* Mg2SiO4 (P-3m1), Bi substituting for Mg (site 2 of 2), 1 in 12: PET-OMat-S+D3(BJ) (machine-learned potential) substitutional energy 6.98 eV
* Hf₃Ta₂NbN₆ (P3m1, no. 156), substitutional oxygen impurity at the nitrogen site (ON) (site 4 of 6), 1 in every 24 substituted: HSE06 substitutional energy -0.77 eV
* Al8C3N4 (R-3m), Cu substituting for Al (next to 1 C and 3 N), 1 in 24: HSE06 (remark: doubtful: it includes the strain energy of another functional's geometry) substitutional energy 5.10 eV
* Sc₂Se (P6₃/mmc, no. 194), substitutional sulfur impurity at the selenium site (SSe), 1 in every 8 substituted: rVV10 (remark: doubtful: it includes the strain energy of another functional's geometry) substitutional energy -0.81 eV
* Si₄C (Imm2, no. 44), substitutional arsenic impurity at the silicon site (AsSi) (site 2 of 5), 1 in every 40 substituted: PBEsol (remark: doubtful: it relaxed to a cell whose proportions differ from the given one's by over 8%) substitutional energy 1.26 eV
* NaBTiO₄ (I4̄, no. 82), substitutional indium impurity at the boron site (InB), 1 in every 5 substituted: r2SCAN substitutional energy 3.18 eV
* ordered Mg₀.₂Zn₀.₈Te (I4̄m2, no. 119), substitutional gallium impurity at the zinc site (GaZn) (site 1 of 2), 1 in every 12 substituted: SOGGA (remark: doubtful: it includes the strain energy of another functional's geometry) substitutional energy 1.10 eV
* CaZn (R3̄m, no. 166), substitutional nickel impurity at the zinc site (NiZn), 1 in every 14 substituted: SevenNet-0 (machine-learned potential) substitutional energy 0.21 eV
* TiRuFeGe (F4̄3m, no. 216), substitutional thallium impurity at the germanium site (TlGe), 1 in every 8 substituted: LDA (remark: doubtful: it includes the strain energy of another functional's geometry) substitutional energy 2.67 eV
* ordered Mg₀.₄Cd₀.₄Zn₀.₂Te (Cm, no. 8), substitutional selenium impurity at the tellurium site (SeTe) (site 1 of 5), 1 in every 15 substituted: PBEsol substitutional energy -0.64 eV
* LiC₂O₂ (C2/m, no. 12), substitutional silicon impurity at the carbon site (SiC) (site 2 of 2), 1 in every 20 substituted: vdW-DF3-opt2 (remark: doubtful: it includes the strain energy of another functional's geometry) substitutional energy -0.20 eV
* 2H-NbSe₂, substitutional tellurium impurity at the selenium site (TeSe), 1 in every 16 substituted: rVV10 (remark: doubtful: the cell isn't fully relaxed) substitutional energy 0.66 eV
* As₂Se₃ (C2/m, no. 12), substitutional manganese impurity at the arsenic site (MnAs) (6-fold site), 1 in every 12 substituted: LDA (remark: doubtful: it includes the strain energy of another functional's geometry) substitutional energy -0.24 eV
* In3P2As (P-4m2), Ga substituting for In (site 2 of 3), 1 in 24: MACE-MPA-0 (machine-learned potential) substitutional energy -0.20 eV
* Ba2Ag3Al4Sn (C222), Ge substituting for Al (site 3 of 3), 1 in 12: r²SCAN+SOC (remark: doubtful: it includes the strain energy of another functional's geometry) substitutional energy -0.27 eV
* hexagonal-diamond Ge (P63/mmc), Cu substituting for Ge, 1 in 48: HSE06 substitutional energy 1.96 eV
* MgCdZnSe₃ (Imm2, no. 44), substitutional iron impurity at the zinc site (FeZn), 1 in every 5 substituted: r2SCAN substitutional energy 1.16 eV
* ordered Si₀.₅Ge₀.₅ (R3, no. 146), substitutional antimony impurity at the germanium site (SbGe) (next to 2 Ge and 2 Si), 1 in every 16 substituted: TM (remark: doubtful: it includes the strain energy of another functional's geometry) substitutional energy 0.57 eV
* YCu₃Ga₂ (P6/mmm, no. 191), substitutional zinc impurity at the gallium site (ZnGa), 1 in every 12 substituted: HSE06 substitutional energy 0.32 eV
* Cu₂Cr₃TaS₈ (R3̄m, no. 166), substitutional nickel impurity at the chromium site (NiCr), 1 in every 6 substituted: PET-OMat-S (machine-learned potential) (remark: not the ground state) substitutional energy 1.46 eV
* FeSi-type RuSi (P213), Cr substituting for Ru, 1 in 16: PET-OMat-S+D3(BJ) (machine-learned potential) substitutional energy 0.84 eV
* Au (Fm3̄m, no. 225), substitutional magnesium dopant (MgAu), 1 in every 27 substituted: r²SCAN+SOC (remark: doubtful) substitutional energy -1.52 eV
* rutile IrO₂, substitutional scandium impurity at the iridium site (ScIr), 1 in every 8 substituted: vdW-DF2 (remark: doubtful: it includes the strain energy of another functional's geometry) substitutional energy -6.89 eV
* AgCd2GaSe4 (Pm), Ge substituting for Ga, 1 in 4: PET-OMat-S (machine-learned potential) substitutional energy 0.81 eV
* perovskite KNiF₃, substitutional thallium impurity at the potassium site (TlK), 1 in every 6 substituted: r2SCAN substitutional energy 2.51 eV
* PdCu5Zn6 (C2/m), Au substituting for Zn (next to 6 Cu, 2 Pd and 4 Zn), 1 in 18: OFR2 (remark: doubtful: it includes the strain energy of another functional's geometry) substitutional energy 0.12 eV
* Zr4AuGe (P4/mcc), Bi substituting for Ge, 1 in 4: PBEsol substitutional energy 1.50 eV
* Ba₄GeP (Fddd, no. 70), substitutional silicon impurity at the germanium site (SiGe), 1 in every 4 substituted: SevenNet-l3i5 (machine-learned potential) substitutional energy 0.50 eV
* VMo₂TaS₈ (Pmm2, no. 25), substitutional tungsten impurity at the molybdenum site (W(Mo)) (site 2 of 2), 1 in every 4 substituted: PET-OMat-S (machine-learned potential) (remark: doubtful: it includes the strain energy of another functional's geometry) substitutional energy 0.15 eV
* ordered Hf₀.₅Zr₀.₅As₀.₅P₀.₅ (P3̄m1, no. 164), substitutional tantalum impurity at the hafnium site (TaHf), 1 in every 8 substituted: HSE06 substitutional energy 1.42 eV
* TaMo (I4/mmm), Nb substituting for Ta (8-fold site), 1 in 16: r²SCAN+SOC (remark: doubtful: it includes the strain energy of another functional's geometry) substitutional energy 0.10 eV
* bcc Mo, substitutional cerium dopant (CeMo), 1 in every 32 substituted: r2SCAN (remark: doubtful) substitutional energy 1.60 eV